DFT results

Ti6Sc2N in P-3m1 by PET-OMAD-S (machine-learned potential) => elastic stiffness constant C44 45.57 GPa, isotropic Poisson ratio (VRH) 0.318, longitudinal wave velocity of the polycrystalline aggregate 5.658 km/s, speed of sound (shear waves, polycrystal) 2.921 km/s, elastic-constant Debye temperature T_D 382.5 K
ScTiP2 in R-3m, with the lattice vectors of ScHfP2 by MACE-MPA-0 (machine-learned potential) => elastic stiffness constant C44 79.40 GPa, isotropic Poisson ratio (VRH) 0.137, longitudinal wave velocity of the polycrystalline aggregate 6.743 km/s, speed of sound (shear waves, polycrystal) 4.374 km/s, elastic-constant Debye temperature T_D 545.4 K
Y2PtZn in P4/mmm, with the lattice vectors of Y2NiZn by SevenNet-l3i5 (machine-learned potential) => elastic stiffness constant C44 30.11 GPa, isotropic Poisson ratio (VRH) 0.385, longitudinal wave velocity of the polycrystalline aggregate 3.959 km/s, speed of sound (shear waves, polycrystal) 1.711 km/s, elastic-constant Debye temperature T_D 208.0 K
InIrLi2 in I4/mmm by PET-OMat-S (machine-learned potential) => elastic stiffness constant C44 29.16 GPa, isotropic Poisson ratio (VRH) 0.366
SmSnO in P4/nmm, with the lattice vectors of LuSnO by MACE-MPA-0 (machine-learned potential) => elastic stiffness constant C44 15.44 GPa, isotropic Poisson ratio (VRH) 0.374, longitudinal wave velocity of the polycrystalline aggregate 4.186 km/s, speed of sound (shear waves, polycrystal) 1.878 km/s, elastic-constant Debye temperature T_D 235.6 K
NaSc2NbO6 in R3 by MACE-MPA-0 (machine-learned potential) => elastic stiffness constant C44 50.66 GPa, isotropic Poisson ratio (VRH) 0.287, longitudinal wave velocity of the polycrystalline aggregate 6.914 km/s, speed of sound (shear waves, polycrystal) 3.779 km/s, elastic-constant Debye temperature T_D 540.5 K
SrCaAu2Ga2 in P-3m1 by PET-OMAD-S (machine-learned potential) => elastic stiffness constant C44 23.79 GPa, isotropic Poisson ratio (VRH) 0.303, longitudinal wave velocity of the polycrystalline aggregate 3.362 km/s, speed of sound (shear waves, polycrystal) 1.787 km/s, elastic-constant Debye temperature T_D 210.5 K
MgSnTe2 in P4/nmm by DFT (PBEsol) => elastic stiffness constant C44 19.72 GPa, isotropic Poisson ratio (VRH) 0.242, longitudinal wave velocity of the polycrystalline aggregate 3.907 km/s, speed of sound (shear waves, polycrystal) 2.280 km/s, elastic-constant Debye temperature T_D 245.9 K
AgCu in P4/mmm by EAM (force field) => elastic stiffness constant C44 56.25 GPa, isotropic Poisson ratio (VRH) 0.369, longitudinal wave velocity of the polycrystalline aggregate 4.116 km/s, speed of sound (shear waves, polycrystal) 1.875 km/s, elastic-constant Debye temperature T_D 255.7 K
Zr2MnFeIr2Al2 in P-4m2 by PET-OMat-S (machine-learned potential) => elastic stiffness constant C44 82.89 GPa, isotropic Poisson ratio (VRH) 0.290, longitudinal wave velocity of the polycrystalline aggregate 5.303 km/s, speed of sound (shear waves, polycrystal) 2.883 km/s, elastic-constant Debye temperature T_D 387.5 K
Fe5Zn4Si in P4/mmm by PET-OMat-S (machine-learned potential) => elastic stiffness constant C44 95.85 GPa, isotropic Poisson ratio (VRH) 0.323, longitudinal wave velocity of the polycrystalline aggregate 5.220 km/s, speed of sound (shear waves, polycrystal) 2.667 km/s, elastic-constant Debye temperature T_D 385.6 K
HfPtSi in P-62m, with the lattice vectors of TiPtSi by DFT (PBEsol) => elastic stiffness constant C44 156.9 GPa, isotropic Poisson ratio (VRH) 0.309, longitudinal wave velocity of the polycrystalline aggregate 5.512 km/s, speed of sound (shear waves, polycrystal) 2.897 km/s, elastic-constant Debye temperature T_D 394.6 K
Cs3MnCl5 in I4/mcm by HISS => elastic stiffness constant C44 9.30 GPa, largest atomic spin magnetic moment 4.507 μB, isotropic Poisson ratio (VRH) 0.261, longitudinal wave velocity of the polycrystalline aggregate 2.518 km/s, speed of sound (shear waves, polycrystal) 1.433 km/s, elastic-constant Debye temperature T_D 143.9 K
Pb4HgS5 in I4/mmm by PET-MAD-S 1.6 (machine-learned potential) => elastic stiffness constant C44 7.30 GPa, isotropic Poisson ratio (VRH) 0.291
Sc2Co3Si in P6_3/mmc by DFT (PBEsol) => elastic stiffness constant C44 64.13 GPa, isotropic Poisson ratio (VRH) 0.283, longitudinal wave velocity of the polycrystalline aggregate 6.782 km/s, speed of sound (shear waves, polycrystal) 3.733 km/s, elastic-constant Debye temperature T_D 525.9 K
TaIr3Al2 in P4/mmm by PET-OMAD-S (machine-learned potential) => elastic stiffness constant C44 137.2 GPa, isotropic Poisson ratio (VRH) 0.285, longitudinal wave velocity of the polycrystalline aggregate 5.066 km/s, speed of sound (shear waves, polycrystal) 2.776 km/s, elastic-constant Debye temperature T_D 381.2 K
CoLa2C2 in I4/mmm by MACE-MPA-0 (machine-learned potential) => elastic stiffness constant C44 16.88 GPa, isotropic Poisson ratio (VRH) 0.345, longitudinal wave velocity of the polycrystalline aggregate 4.491 km/s, speed of sound (shear waves, polycrystal) 2.183 km/s, elastic-constant Debye temperature T_D 275.5 K
PbCd6S3Se4 in R3m by PET-OMAD-S (machine-learned potential) => elastic stiffness constant C44 34.87 GPa, isotropic Poisson ratio (VRH) 0.314, longitudinal wave velocity of the polycrystalline aggregate 3.934 km/s, speed of sound (shear waves, polycrystal) 2.048 km/s, elastic-constant Debye temperature T_D 243.6 K
Fe8Co4PbGe3 in P-43m by DFT (PBEsol) => elastic stiffness constant C44 126.0 GPa, largest atomic spin magnetic moment 2.727 μB, isotropic Poisson ratio (VRH) 0.333, longitudinal wave velocity of the polycrystalline aggregate 5.642 km/s, speed of sound (shear waves, polycrystal) 2.824 km/s, elastic-constant Debye temperature T_D 414.9 K
FePt2Ga in I4/mmm by PET-OMat-S (machine-learned potential) => elastic stiffness constant C44 54.00 GPa, isotropic Poisson ratio (VRH) 0.354, longitudinal wave velocity of the polycrystalline aggregate 3.864 km/s, speed of sound (shear waves, polycrystal) 1.839 km/s, elastic-constant Debye temperature T_D 252.5 K
Ti4CoAg in P4/mmm by MACE-MPA-0 (machine-learned potential) => elastic stiffness constant C44 73.13 GPa, isotropic Poisson ratio (VRH) 0.335, longitudinal wave velocity of the polycrystalline aggregate 5.825 km/s, speed of sound (shear waves, polycrystal) 2.900 km/s, elastic-constant Debye temperature T_D 385.8 K
LiAgSnN2 in P-4m2 by DFT (PBEsol) => elastic stiffness constant C44 23.68 GPa, isotropic Poisson ratio (VRH) 0.312, longitudinal wave velocity of the polycrystalline aggregate 4.875 km/s, speed of sound (shear waves, polycrystal) 2.546 km/s, elastic-constant Debye temperature T_D 353.9 K
WVSi3C5 in P3m1 by PET-OMat-S (machine-learned potential) => elastic stiffness constant C44 68.31 GPa, isotropic Poisson ratio (VRH) 0.295, longitudinal wave velocity of the polycrystalline aggregate 7.724 km/s, speed of sound (shear waves, polycrystal) 4.162 km/s, elastic-constant Debye temperature T_D 618.2 K
La2NiCuGe2 in P-6m2 by MACE-MPA-0 (machine-learned potential) => elastic stiffness constant C44 24.71 GPa, isotropic Poisson ratio (VRH) 0.331, longitudinal wave velocity of the polycrystalline aggregate 3.812 km/s, speed of sound (shear waves, polycrystal) 1.918 km/s, elastic-constant Debye temperature T_D 228.4 K